First-principles data

We ran LAK on r²SCAN geometries on an O atom (neighbours Zn at 1.90 Å (which has 3 O), Zn at 1.93 Å (3 O), Zn at 1.99 Å (4 O), Zn at 2.08 Å (4 O); H at 2.29 Å; 1.85 Å from the defect) at an O vacancy with one H 4.0 Å away (charge 0; as H on metal; the missing O was bonded to 1 Ga and 3 Zn; the metals nearest to the vacant site are Zn at 1.6 Å, Zn at 1.7 Å, Zn at 1.8 Å, Zn at 3.5 Å and Zn at 3.5 Å) in amorphous multicomponent oxide with In, Ga and Zn cations in a mole ratio of 1:3:6 (remark: a learned potential made the glass; this form is never the stable one in HSE06) and found that its net s spin on the atom (in its PAW sphere) is 0.005 electrons and its net p spin on the atom (in its PAW sphere) is 0.104 electrons. When an In atom (neighbours O at 2.02, 2.03, 2.03 and 2.14 Å; nearest metal In at 3.35 Å; 3.93 Å from the defect) at an O vacancy holding one H (charge 0; as H on metal; the missing O was bonded to 3 In; nearest metals Ga at 2.0 Å, In at 2.3 Å, In at 2.3 Å, In at 2.6 Å and In at 3.7 Å) in amorphous multicomponent oxide with In, Ga and Zn cations in a mole ratio of 4:1:1 is calculated with r2SCAN meta-GGA (remark: a learned potential made the glass; the structure isn't a minimum in HSE06; it may ionize in a larger cell; this form is never the stable one in HSE06), the net s spin on the atom (in its PAW sphere) is 0.004 electrons, the net p spin on the atom (in its PAW sphere) is 0.004 electrons and the net d spin on the atom (in its PAW sphere) is 0.001 electrons. When an O atom (neighbours Ga at 1.86 Å (which has 4 O), Ga at 1.88 Å (4 O), Zn at 2.00 Å (3 O); 3.09 Å from the defect) at an O vacancy holding one H (charge 0; as H on metal; the missing O was bonded to 1 Ga and 2 Zn; nearest metals Zn at 1.8 Å, Ga at 1.9 Å, Zn at 2.0 Å, Zn at 2.7 Å and Zn at 3.3 Å) in am-InGaZnO4 is calculated with LAK on r²SCAN geometries (remark: a learned potential made the glass; it may ionize in a larger cell; this form is never the stable one in HSE06), the net s spin on the atom (in its PAW sphere) is 0.004 electrons and the net p spin on the atom (in its PAW sphere) is 0.040 electrons. When an O atom (neighbours In at 2.21 Å (which has 4 O), Zn at 2.22 Å (5 O), In at 2.33 Å (6 O), In at 2.33 Å (5 O); 2.26 Å from the defect) at an O vacancy with one H 3.1 Å away (charge 0; as H on metal; the missing O was bonded to 3 In and 1 Zn; the metals nearest to the vacant site are In at 1.8 Å, In at 2.2 Å, In at 2.2 Å, In at 3.4 Å and In at 3.5 Å) in amorphous In-Zn mixed oxide with a molar In-to-Zn ratio of 2:1 is calculated with HSE06 on r²SCAN geometries (remark: a learned potential made the glass; the structure isn't a minimum in HSE06; this form is never the stable one in HSE06), the net s spin on the atom (in its PAW sphere) is 0.007 electrons and the net p spin on the atom (in its PAW sphere) is 0.067 electrons. When an In atom (neighbours O at 2.12, 2.12, 2.50, 2.58 and 2.65 Å; H at 2.02 Å; nearest metal Ga at 3.03 Å; 1.86 Å from the defect) with the most spin in its sphere at an O vacancy holding one H (charge 0; as H on metal; the missing O was bonded to 1 In, 1 Ga and 1 Zn; nearest metals In at 1.9 Å, Ga at 1.9 Å, Zn at 2.3 Å, Ga at 3.5 Å and Ga at 3.7 Å) in amorphous multicomponent oxide with In, Ga and Zn cations in a mole ratio of 1:4:1 is calculated with LAK on r²SCAN geometries (remark: a learned potential made the glass; it may ionize in a larger cell; this form is never the stable one in HSE06), the net s spin on the atom (in its PAW sphere) is 0.189 electrons, the net p spin on the atom (in its PAW sphere) is 0.040 electrons and the net d spin on the atom (in its PAW sphere) is -0.006 electrons. When a Ga atom (neighbours O at 1.82, 1.83, 1.86 and 1.89 Å; nearest metal Ga at 2.90 Å; 4.24 Å from the defect) at an O vacancy with one H 2.5 Å away (charge 0; as H on metal; the missing O was bonded to 2 Ga and 1 Zn; the metals nearest to the vacant site are Ga at 1.7 Å, Ga at 1.8 Å, Zn at 2.4 Å, Ga at 2.9 Å and Ga at 3.1 Å) in amorphous Ga-Zn oxide (Ga:Zn = 5:1) is calculated with HSE06 on r²SCAN geometries (remark: a learned potential made the glass; this form is never the stable one in HSE06), the net s spin on the atom (in its PAW sphere) is 0.001 electrons, the net p spin on the atom (in its PAW sphere) is 0.002 electrons and the net d spin on the atom (in its PAW sphere) is 0.001 electrons. When an In atom (neighbours O at 2.02, 2.10, 2.11, 2.12 and 2.33 Å; nearest metal In at 3.09 Å; 4.46 Å from the defect) at an O vacancy (charge +1; the missing O was bonded to 3 In; nearest metals In at 2.2 Å, In at 2.3 Å, In at 2.8 Å, Zn at 3.6 Å and In at 3.7 Å) in amorphous In-Ga-Zn oxide (In:Ga:Zn = 10:1:1) is calculated with LAK on r²SCAN geometries (remark: a learned potential made the glass; it may ionize in a larger cell; this form is never the stable one in HSE06), the net s spin on the atom (in its PAW sphere) is 0.003 electrons, the net p spin on the atom (in its PAW sphere) is 0.002 electrons and the net d spin on the atom (in its PAW sphere) is 0.001 electrons. We ran LAK on r²SCAN geometries on an O atom (neighbours Ga at 1.83 Å (which has 4 O), In at 2.03 Å (4 O), In at 2.14 Å (6 O); 4.2 Å from the defect) at an O vacancy holding one H (charge 0; as H on metal; the missing O was bonded to 1 In and 2 Zn; nearest metals Zn at 1.7 Å, Zn at 2.0 Å, In at 2.3 Å, Zn at 3.0 Å and Zn at 3.1 Å) in amorphous multicomponent oxide with In, Ga and Zn cations in a mole ratio of 1:1:2 (remark: a learned potential made the glass; this form is never the stable one in HSE06) and found that its net s spin on the atom (in its PAW sphere) is 0.004 electrons and its net p spin on the atom (in its PAW sphere) is 0.058 electrons. When an In atom (neighbours O at 2.06, 2.15, 2.21 and 2.27 Å; H at 2.25 Å; nearest metal In at 3.03 Å; 2.02 Å from the defect) with the most spin in its sphere at an O vacancy holding one H (charge 0; as H on metal; the missing O was bonded to 3 In and 1 Zn; nearest metals In at 2.0 Å, In at 2.1 Å, In at 2.4 Å, Zn at 2.5 Å and Zn at 3.5 Å) in amorphous multicomponent oxide with In, Ga and Zn cations in a mole ratio of 2:1:1 is calculated with HSE06 on r²SCAN geometries (remark: a learned potential made the glass; it may ionize in a larger cell; this form is never the stable one in HSE06), the net s spin on the atom (in its PAW sphere) is 0.089 electrons, the net p spin on the atom (in its PAW sphere) is 0.055 electrons and the net d spin on the atom (in its PAW sphere) is 0.010 electrons. We ran r2SCAN meta-GGA on a Ga atom (neighbours O at 1.86, 1.87, 1.88 and 1.89 Å; nearest metal Ga at 2.98 Å; 3.97 Å from the defect) at an O vacancy with one H 3.0 Å away (charge 0; as H on metal; the missing O was bonded to 2 In, 1 Ga and 1 Zn; the metals nearest to the vacant site are In at 2.0 Å, In at 2.1 Å, In at 2.5 Å, Zn at 2.6 Å and Ga at 3.2 Å) in amorphous In-Ga-Zn oxide (In:Ga:Zn = 3:1:1) (remark: a learned potential made the glass; this form is never the stable one in HSE06) and found that its net s spin on the atom (in its PAW sphere) is 0.003 electrons, its net p spin on the atom (in its PAW sphere) is 0.004 electrons and its net d spin on the atom (in its PAW sphere) is 0.002 electrons. When a Ga atom (neighbours O at 1.84, 1.91, 1.91, 1.96 and 2.06 Å; nearest metal Zn at 2.82 Å; 4.31 Å from the defect) at an O vacancy holding one H (charge 0; as H on metal; the missing O was bonded to 2 Ga and 1 Zn; nearest metals Ga at 1.7 Å, Ga at 1.9 Å, Zn at 2.0 Å, Zn at 3.1 Å and Ga at 3.3 Å) in amorphous Ga-Zn mixed oxide with a molar Ga-to-Zn ratio of 2:1 is calculated with HSE06 on r²SCAN geometries (remark: a learned potential made the glass; it may ionize in a larger cell; this form is never the stable one in HSE06), the net s spin on the atom (in its PAW sphere) is 0.005 electrons, the net p spin on the atom (in its PAW sphere) is 0.004 electrons and the net d spin on the atom (in its PAW sphere) is 0.001 electrons. When a Zn atom (neighbours O at 1.95, 1.96 and 1.99 Å; nearest metal Zn at 2.86 Å; 1.96 Å from the defect) at an O vacancy with one H 2.1 Å away (charge 0; as H on metal; the missing O was bonded to 4 Zn; the metals nearest to the vacant site are Zn at 1.9 Å, Zn at 2.0 Å, Zn at 2.1 Å, Zn at 2.4 Å and Zn at 2.7 Å) in amorphous In-Zn oxide (In:Zn = 1:5) is calculated with HSE06 on r²SCAN geometries (remark: a learned potential made the glass; it may ionize in a larger cell; this form is never the stable one in HSE06), the net s spin on the atom (in its PAW sphere) is 0.040 electrons, the net p spin on the atom (in its PAW sphere) is 0.035 electrons and the net d spin on the atom (in its PAW sphere) is 0.006 electrons. We ran r2SCAN meta-GGA on an O atom (neighbours Ga at 1.83 Å (which has 3 O), In at 2.13 Å (5 O), In at 2.13 Å (6 O); 2.98 Å from the defect) at an O vacancy with one H 3.9 Å away (charge 0; as H on metal; the missing O was bonded to 1 In and 2 Ga; the metals nearest to the vacant site are Ga at 1.4 Å, In at 2.2 Å, In at 2.5 Å, In at 2.6 Å and In at 3.6 Å) in amorphous In-Ga oxide (In:Ga = 3:1) (remark: a learned potential made the glass; this form is never the stable one in HSE06) and found that its net s spin on the atom (in its PAW sphere) is 0.004 electrons and its net p spin on the atom (in its PAW sphere) is 0.057 electrons. When an O atom (neighbours Ga at 1.86 Å (which has 4 O), In at 2.20 Å (6 O), In at 2.30 Å (3 O), In at 2.56 Å (6 O); 5.27 Å from the defect) at an O vacancy holding one H (charge 0; as H on metal; the missing O was bonded to 3 In and 1 Ga; nearest metals Ga at 2.1 Å, In at 2.5 Å, In at 2.7 Å, In at 3.2 Å and In at 3.2 Å) in amorphous In-Ga mixed oxide with a molar In-to-Ga ratio of 1:1 is calculated with r2SCAN meta-GGA (remark: a learned potential made the glass; this form is never the stable one in HSE06), the net s spin on the atom (in its PAW sphere) is 0.005 electrons and the net p spin on the atom (in its PAW sphere) is 0.049 electrons. When an In atom (neighbours O at 2.04, 2.04, 2.07 and 2.17 Å; nearest metal Ga at 3.10 Å; 4.2 Å from the defect) at an O vacancy holding one H (charge 0; as H on metal; the missing O was bonded to 1 In and 2 Ga; nearest metals Ga at 1.8 Å, In at 2.2 Å, Ga at 2.3 Å, Ga at 3.3 Å and Ga at 3.7 Å) in amorphous In-Ga mixed oxide with a molar In-to-Ga ratio of 1:2 is calculated with LAK on r²SCAN geometries (remark: a learned potential made the glass; this form is never the stable one in HSE06), the net s spin on the atom (in its PAW sphere) is 0.002 electrons, the net p spin on the atom (in its PAW sphere) is 0.001 electrons and the net d spin on the atom (in its PAW sphere) is 0.000 electrons. We ran LAK on r²SCAN geometries on an In atom (neighbours O at 2.15, 2.20, 2.20, 2.25, 2.25 and 2.26 Å; nearest metal Zn at 2.99 Å; 5.7 Å from the defect) at an O vacancy holding one H (charge 0; as H on metal; the missing O was bonded to 2 In and 1 Zn; nearest metals Zn at 1.9 Å, In at 2.1 Å, In at 2.9 Å, In at 3.2 Å and In at 3.4 Å) in amorphous In-Zn oxide (In:Zn = 1:1) (remark: a learned potential made the glass; it may ionize in a larger cell; this form is never the stable one in HSE06) and found that its net s spin on the atom (in its PAW sphere) is 0.002 electrons, its net p spin on the atom (in its PAW sphere) is 0.000 electrons and its net d spin on the atom (in its PAW sphere) is 0.000 electrons. When an O atom (neighbours Ga at 1.83 Å (which has 3 O), Ga at 1.88 Å (4 O), Zn at 1.96 Å (4 O); 3.01 Å from the defect) at an O vacancy holding one H (charge 0; as H on metal; the missing O was bonded to 2 Ga and 1 Zn; nearest metals Zn at 1.7 Å, Ga at 2.1 Å, Ga at 2.1 Å, Ga at 3.4 Å and Zn at 3.4 Å) in amorphous Ga-Zn mixed oxide with a molar Ga-to-Zn ratio of 1:2 is calculated with HSE06 on r²SCAN geometries (remark: a learned potential made the glass; it may ionize in a larger cell; this form is never the stable one in HSE06), the net s spin on the atom (in its PAW sphere) is 0.007 electrons and the net p spin on the atom (in its PAW sphere) is 0.036 electrons. When an In atom (neighbours O at 2.08, 2.13, 2.17 and 2.27 Å; H at 2.00 Å; nearest metal Zn at 3.01 Å; 2.0 Å from the defect) at an O vacancy holding one H (charge 0; as H on metal; the missing O was bonded to 2 In and 2 Zn; nearest metals In at 1.7 Å, In at 2.1 Å, Zn at 2.5 Å, Zn at 2.7 Å and Zn at 2.9 Å) in amorphous multicomponent oxide with In, Ga and Zn cations in a mole ratio of 5:1:6 is calculated with LAK on r²SCAN geometries (remark: a learned potential made the glass; it may ionize in a larger cell; this form is never the stable one in HSE06), the net s spin on the atom (in its PAW sphere) is 0.010 electrons, the net p spin on the atom (in its PAW sphere) is 0.020 electrons and the net d spin on the atom (in its PAW sphere) is 0.009 electrons. When an O atom (neighbours Ga at 1.82 Å (which has 4 O), Ga at 1.88 Å (3 O), Ga at 1.90 Å (5 O); 2.89 Å from the defect) at an O vacancy with one H 2.3 Å away (charge 0; as H on metal; the missing O was bonded to 2 Ga and 1 Zn; the metals nearest to the vacant site are Ga at 1.6 Å, Zn at 2.6 Å, Ga at 2.9 Å, Zn at 3.4 Å and Ga at 3.4 Å) in amorphous multicomponent oxide with In, Ga and Zn cations in a mole ratio of 2:3:1 is calculated with HSE06 on r²SCAN geometries (remark: a learned potential made the glass; this form is never the stable one in HSE06), the net s spin on the atom (in its PAW sphere) is 0.008 electrons and the net p spin on the atom (in its PAW sphere) is 0.050 electrons. When a Zn atom (neighbours O at 1.90, 1.92 and 1.95 Å; nearest metal Ga at 2.88 Å; 1.6 Å from the defect) at an O vacancy with one H 3.8 Å away (charge 0; as H on metal; the missing O was bonded to 2 In and 1 Zn; the metals nearest to the vacant site are Zn at 1.6 Å, Ga at 1.8 Å, Zn at 2.2 Å, Zn at 3.1 Å and In at 3.1 Å) in amorphous multicomponent oxide with In, Ga and Zn cations in a mole ratio of 2:1:2 is calculated with HSE06 on r²SCAN geometries (remark: a learned potential made the glass; this form is never the stable one in HSE06), the net s spin on the atom (in its PAW sphere) is 0.024 electrons, the net p spin on the atom (in its PAW sphere) is 0.041 electrons and the net d spin on the atom (in its PAW sphere) is 0.015 electrons. When a Zn atom (neighbours O at 1.92, 1.94, 1.98 and 2.21 Å; nearest metal Zn at 2.82 Å; 5.4 Å from the defect) at an O vacancy holding one H (charge 0; as H on metal; the missing O was bonded to 4 Zn; nearest metals Zn at 1.9 Å, Zn at 2.0 Å, Zn at 2.1 Å, Zn at 2.4 Å and Zn at 3.6 Å) in amorphous Ga-Zn mixed oxide with a molar Ga-to-Zn ratio of 1:5 is calculated with r2SCAN meta-GGA (remark: a learned potential made the glass; this form is never the stable one in HSE06), the net s spin on the atom (in its PAW sphere) is 0.003 electrons, the net p spin on the atom (in its PAW sphere) is 0.002 electrons and the net d spin on the atom (in its PAW sphere) is 0.001 electrons. We ran LAK on r²SCAN geometries on an In atom (neighbours O at 2.06, 2.17, 2.19, 2.26, 2.28 and 2.34 Å; nearest metal Zn at 3.19 Å; 4.65 Å from the defect) at an O vacancy with one H 3.3 Å away (charge 0; as H on metal; the missing O was bonded to 1 Ga and 3 Zn; the metals nearest to the vacant site are Ga at 1.7 Å, In at 1.9 Å, Zn at 2.2 Å, Ga at 3.3 Å and In at 3.8 Å) in amorphous multicomponent oxide with In, Ga and Zn cations in a mole ratio of 3:2:1 (remark: a learned potential made the glass; this form is never the stable one in HSE06) and found that its net s spin on the atom (in its PAW sphere) is 0.001 electrons, its net p spin on the atom (in its PAW sphere) is 0.002 electrons and its net d spin on the atom (in its PAW sphere) is 0.001 electrons. When an In atom (neighbours O at 1.99, 2.20, 2.21 and 2.59 Å; H at 2.07 Å; nearest metal Ga at 3.02 Å; 1.75 Å from the defect) with the most spin in its sphere at an O vacancy holding one H (charge 0; as H on metal; the missing O was bonded to 2 In and 2 Ga; nearest metals In at 1.8 Å, Ga at 2.1 Å, In at 2.5 Å, Ga at 2.9 Å and In at 3.0 Å) in amorphous In-Ga mixed oxide with a molar In-to-Ga ratio of 2:1 is calculated with r2SCAN meta-GGA (remark: a learned potential made the glass; it may ionize in a larger cell; this form is never the stable one in HSE06), the net s spin on the atom (in its PAW sphere) is 0.100 electrons, the net p spin on the atom (in its PAW sphere) is 0.069 electrons and the net d spin on the atom (in its PAW sphere) is 0.008 electrons. We ran LAK on r²SCAN geometries on a Zn atom (neighbours O at 1.94, 1.97, 2.01 and 2.05 Å; nearest metal In at 2.96 Å; 4.78 Å from the defect) at an O vacancy with two H 2.4 and 2.7 Å away (charge +1; as H2; the missing O was bonded to 1 In, 1 Ga and 1 Zn; the metals nearest to the vacant site are Ga at 2.0 Å, Zn at 2.0 Å, In at 2.9 Å, Ga at 3.1 Å and Ga at 3.2 Å) in amorphous multicomponent oxide with In, Ga and Zn cations in a mole ratio of 1:2:1 (remark: a learned potential made the glass; this form is never the stable one in HSE06) and found that its net s spin on the atom (in its PAW sphere) is 0.003 electrons, its net p spin on the atom (in its PAW sphere) is 0.003 electrons and its net d spin on the atom (in its PAW sphere) is 0.001 electrons.